According to HISS, the (10-10) surface of WNi2 [P6/mmm] (3.5 Å film) (remark: doubtful) has an E_vac − EF of 4.72 eV. At the HISS level, a (100)-oriented film of TiCoPtGa (~10 Å thick, outermost Ga replaced by Pb) shows an E_vac − EF of 4.37 eV. At the optB88-vdW level, NbW3Mo2(110) surface [Imma] (8.1 Å thick layer) shows an E_vac − EF of 4.24 eV. According to LDA, a (110)-oriented film of MgSc3In2 (~8 Å thick, outermost In replaced by Ga) has an E_vac − EF of 3.91 eV. According to HSEsol, an I_{Se} center (next to 1 Nb and 2 Se) in a sheet of NbSe5 (1/30 substitution) (remark: doubtful) has an E_vac − EF of 4.80 eV. According to BEEF-vdW, a (110)-oriented film of Ta5Nb4Pt (roughly 9 Å in thickness, a {110} face of the cubic parent, outermost niobium substituted with vanadium) has an E_vac − EF of 4.71 eV. At the PBEsol level, a (010) film of Nb3Mo2Ru (about 14 Å thick ({110} on the underlying cubic axes)) shows an E_vac − EF of 4.41 eV. According to rVV10, a two-dimensional crystal of GeTiSe3 [R-3] (thickness 1 layer) has an E_vac − EF of 4.81 eV. At the PBEsol level, a (110)-oriented film of MgTi2Mo (about 9 Å thick, orientation given in the ordered crystal's axes, with cadmium in place of the outermost magnesium) shows an E_vac − EF of 4.43 eV. At the PBEsol level, a (101)-oriented film of Mg3RhAg2 (roughly 9 angstroms thick, using the ordered phase's crystallographic axes) shows an E_vac − EF of 3.81 eV. At the r²SCAN level, the (11-20) surface of LaAg2Zn [R-3m] (11.4 Å film) shows an E_vac − EF of 3.61 eV. According to r²SCAN, CoPdSb2(10-10) surface [P-3m1] (10.3 Å thick layer) has an E_vac − EF of 4.70 eV. According to PBEsol, PdCu2Al(110) surface [F-43m] (6.3 Å thick layer) has an E_vac − EF of 4.85 eV. According to vdW-DF2, a (110)-oriented film of Ag3CuAl2 (about 9 Å thick, orientation given in the ordered crystal's axes, with platinum in place of the outermost silver) (remark: doubtful) has an E_vac − EF of 4.53 eV. According to PBEsol, La3PdGe3(100) surface [Imm2] (10.6 Å thick layer) has an E_vac − EF of 3.12 eV. At the HSE06 level, MgLaPt4Al2(11-20) surface [R-3m] (4.3 Å thick layer) shows an E_vac − EF of 4.17 eV. At the MS-B86bl level, Y2ScAu(010) surface [Imm2] (7.6 Å thick layer) shows an E_vac − EF of 3.22 eV. At the HISS level, Ti2Ge(001) surface [I4/mmm] (7.1 Å thick layer) shows an E_vac − EF of 3.55 eV. According to PBEsol, a neutral Sc vacancy (next to 2 I and 4 S) in a sheet of Sc2S2BrI (36-atom cell) (remark: doubtful) has an E_vac − EF of 6.18 eV. At the OFR2 level, Ta4Mo(100) surface [I4/m] (18.2 Å thick layer) shows an E_vac − EF of 3.99 eV. At the r²SCAN+SOC level, Zr5NbC6(010) surface [C2/m] (14.7 Å thick layer) shows an E_vac − EF of 3.01 eV. According to PBEsol, Nb8W(110) surface [I4/mmm] (20.8 Å thick layer) has an E_vac − EF of 4.61 eV. At the r²SCAN+D3(BJ) level, Pd5Zn(10-10) surface [P-62m] (12.3 Å thick layer) shows an E_vac − EF of 4.65 eV. According to HSE06, a (001)-oriented film of InSn2 (~7 Å thick, outermost Sn replaced by Sb) has an E_vac − EF of 4.57 eV.